DFT results

GGA-PBE predicts that the point defect Si_Ge (site 1 of 2) in Ge-III (1-in-24 replacement) has a calculated widest DOS gap near the Fermi level EF of 0.350 eV and a calculated highest occupied to lowest unoccupied eigenvalue gap of 0.350 eV.
GGA-PBEsol gives Sc substituting for Ti in TiMoAl6 (P4/mmm) (under -1.2% of biaxial strain in the (001) plane, 1 in 4) a unit cell dimension a of 3.745 Å, a lattice parameter c of 8.523 Å, a mean distance between the dopant and its 12 nearest neighbours of 2.796 Å and a volumetric strain based on volume per atom of 0.756 %.
SevenNet-l3i5+D3(BJ) (machine-learned potential) gives a neutral F interstitial in Sn3GeO8 (Pmmm) (24-atom cell, from the pure elements) a defect formation enthalpy ΔHf of 0.90 eV.
GGA-PBEsol gives the neutral point defect O_i in LiYCu4 (F-43m) (supercell size: 24 atoms, reference: pure elements) a defect formation enthalpy ΔHf of -2.94 eV.
GGA-PBE predicts that the FeCoPd (100) surface (I4mm) (slab thickness = 4.2 Å) has a net magnetization of 1.76 μB/atom.
GGA-PBEsol predicts that the CoFe (010) surface (Cmmm) (slab thickness = 11.9 Å) has a workfunction of 5.02 eV.
GGA-PBEsol gives NiPd3 (Pm-3m) a net magnetization of 0.33 μB/atom.
LDA predicts that the ScInN2 (100) surface (C2/m) (slab thickness = 6.8 Å) has an ionization potential of 4.35 eV.